Simulation summary

| compound | case | functional | remark | result |
|---|---|---|---|---|
| amorphous InGaZnO4 of low density (5.53 g/cm³) | O atom (bonded to 1 In and 2 Ga at 1.84 to 2.50 Å), defect-free, quenched sample 6 | r2SCAN with semicore states | such values missed their lab check; a learned potential made the glass; the sign means little, as η is near 1 | quadrupole coupling C_Q of ¹⁷O -4.94 MHz |
| amorphous indium gallium zinc oxide with an atomic ratio of In:Ga:Zn = 1:3:2 | O atom (bonded to 2 In, 1 Ga and 1 Zn at 1.83 to 2.32 Å), defect-free quenched configuration #3 | r2SCAN with semicore states | such values missed their lab check; a learned potential made the glass; the sign means little, as η is near 1 | quadrupole coupling C_Q of ¹⁷O 3.72 MHz |
| amorphous InGaO_x (In/Ga = 1/1) | O atom (bonded to 2 In and 1 Ga; 1.55 Å from the defect) at interstitial H (charge -1; as a hydroxyl; nearest metals Ga at 2.4 Å, Ga at 2.4 Å, Ga at 2.6 Å, In at 2.9 Å and In at 3.1 Å) | r²SCAN | such values missed their lab check; a learned potential made the glass; it may ionize in a larger cell; metals trap two of the electrons, and in HSE06 such forms are almost never as stable as charge +1; includes a lasting rearrangement of the glass | quadrupole coupling C_Q of ¹⁷O 4.07 MHz; field-gradient asymmetry η 0.23 |
| non-crystalline Ga2O3 | O atom (bonded to 3 Ga; 2.57 Å from the defect) at an O vacancy (charge 0; the missing O was bonded to 3 Ga; nearest metals Ga at 1.2 Å, Ga at 1.9 Å, Ga at 2.5 Å, Ga at 3.3 Å and Ga at 3.4 Å) | r²SCAN | such values missed their lab check; a learned potential made the glass; includes a lasting rearrangement of the glass | quadrupole coupling C_Q of ¹⁷O -5.99 MHz; field-gradient asymmetry η 0.88 |
| amorphous indium gallium zinc oxide with an atomic ratio of In:Ga:Zn = 4:1:1 | O atom (of a hydroxyl; neighbours In at 2.12 Å (which has 6 O), In at 2.20 Å (6 O), In at 2.38 Å (6 O); H at 0.984 Å; 0.98 Å from the defect) at interstitial H (charge +1; as a hydroxyl; nearest metals In at 2.7 Å, In at 2.7 Å, In at 2.8 Å, In at 3.0 Å and In at 3.1 Å) | r²SCAN | such values missed their lab check; a learned potential made the glass; the structure isn't a minimum in HSE06; includes a lasting rearrangement of the glass | quadrupole coupling C_Q of ¹⁷O -5.54 MHz; field-gradient asymmetry η 0.20 |
| amorphous indium gallium zinc oxide with an atomic ratio of In:Ga:Zn = 10:1:1 | O atom (bonded to 3 In and 1 Zn at 2.13 to 2.24 Å), defect-free quenched configuration #2 | LAK on r2SCAN geometries | such values missed their lab check; a learned potential made the glass | quadrupole coupling C_Q of ¹⁷O 1.37 MHz |
| amorphous indium gallium zinc oxide with an atomic ratio of In:Ga:Zn = 3:1:2 | O atom (bonded to 2 In and 2 Zn; 3.00 Å from the defect) at interstitial H (charge -1; as H on metal; nearest metals In at 1.7 Å, Zn at 2.4 Å, Zn at 2.4 Å, Zn at 2.5 Å and In at 2.8 Å) | r²SCAN | such values missed their lab check; a learned potential made the glass; usually not the lowest form at this charge | quadrupole coupling C_Q of ¹⁷O -1.91 MHz; field-gradient asymmetry η 0.66 |
| amorphous Ga-Zn oxide (Ga:Zn = 2:1) | O atom (bonded to 3 Ga; 3.75 Å from the defect) at interstitial H (charge +1; as a hydroxyl; nearest metals Ga at 2.4 Å, Zn at 2.5 Å, Zn at 2.5 Å, Ga at 2.7 Å and Ga at 2.8 Å) | HSE06 on r2SCAN geometries | such values missed their lab check; a learned potential made the glass | quadrupole coupling C_Q of ¹⁷O 6.36 MHz |